[r2SCAN] Zn2InVO6 (space group C2/c, #15): average Bader volume of Zn = 10.5 Å3, average Bader volume of In = 12.2 Å3, average Bader volume of V = 7.3 Å3, average Bader volume of O = 13.8 Å3
[r2SCAN+rVV10] K2YPuTe4 (space group P2/m, #10): electron effective mass at 19° from [101] = 15 m_e, electron m* (∥ b) = 21 m_e
[r2SCAN] La6Rh4Ag (space group Cmcm, #63): per-atom electron population of the occupied Ag(4d) states = 9.8, Ag 4d-band center vs. EF (occupied states) = -5.14 eV
[r2SCAN+U] K2UTaO6 (space group Fm-3m): Vzz(K) = 0.00 ×10²¹ V/m², Vzz(U) = 0.00 ×10²¹ V/m², Vzz(Ta) = 0.00 ×10²¹ V/m², Vzz(O) = 1.69 ×10²¹ V/m², EFG asymmetry parameter η at the O site = 0.00, magnitude of CQ(O) = 1.05 MHz
[r2SCAN] CaSc3S4 (space group Cmmm, #65): Vzz(Ca) = 0.21 ×10²¹ V/m², EFG asymmetry parameter η at the Ca site = 0.60, magnitude of CQ(Ca) = 0.203 MHz, max. NQR freq. (Ca) = 0.042 MHz
[r2SCAN] MgIn2 (space group Cmcm, #63): avg. Bader charge (Mg) = 1.39 e, avg. Bader charge (In) = -0.69 e
[r2SCAN] Pd3Al (space group I4/mcm, #140): imaginary part of the dielectric constant due to interband transitions at 3 eV = 10, imaginary part of the dielectric constant due to interband transitions at 5 eV = 6.5
[r2SCAN+rVV10] Rb2ThSnTe4 (space group P2/m): nearest-neighbour bond length d(Th–Te) = 3.11 Å, nearest-neighbour bond length d(Sn–Te) = 3.20 Å, nearest-neighbour bond length d(Rb–Te) = 3.61 Å
[r2SCAN] tantalum phosphide (space group I41md, #109): L* value = 74, CIELAB a* = 0.00, b* = 1, CIE 1976 a,b chroma = 1
[r2SCAN] Co2Pt (space group I4/mmm, #139): bandgap calculated with spin–orbit coupling (SOC) = 0.00 eV
[r2SCAN] ScZrCr4 (space group I-4m2, #119): plasma frequency = 2.50 eV, rms band velocity at the Fermi level = 1.94 ×10⁵ m/s, ρ0 × λ = 16.9 ×10⁻¹⁶ Ω m², plasma frequency along the direction where it is lowest = 2.07 eV, ωp,max = 3.19 eV, ρ0λ along the best axis = 10.6 ×10⁻¹⁶ Ω m²
[r2SCAN+rVV10] C19H16ClNO2 (space group P-1, #2): average Bader volume of C = 9.9 Å3, average Bader volume of H = 6.6 Å3, average Bader volume of O = 16.1 Å3, average Bader volume of N = 15.5 Å3, average Bader volume of Cl = 31.1 Å3